According to transition-state theory on r²SCAN+rVV10 (no better than guessing on published processes), the initial uptake of MoO2Cl2 after the inhibitor acetylacetone (enol) (100 Pa; a layer with a one-molecule gap in each cell wherever it stays) on clean Mo(110) vs. AlN(0001) with 75% of the top-layer Al atoms capped by NH$_2$ and the other 25% by NH$_3$ (precursor partial pressure 10 Pa) (remark: this method missed its lab check on sticking probabilities; first steps on ideal surfaces, not a film's selectivity; the limits are for a further step that takes 1 s or no time; this approach missed its lab check on selectivity; uptake on AlN is rough; uptake on Mo(110) may be too high) has a lower limit of log_10[R$_{uptake}$(Mo(110))/R$_{uptake}$(AlN)] at 250 °C of 2.1, a lower limit of log_10[R$_{uptake}$(Mo(110))/R$_{uptake}$(AlN)] at 400 °C of 2.9, a lower limit of log_10[R$_{uptake}$(Mo(110))/R$_{uptake}$(AlN)] at 550 °C of 3.4, an upper limit of log10 of the uptake rate on Mo(110) over that on AlN at 250 °C of 5.4, an upper limit of log10 of the uptake rate on Mo(110) over that on AlN at 400 °C of 5.5 and an upper limit of log10 of the uptake rate on Mo(110) over that on AlN at 550 °C of 5.5.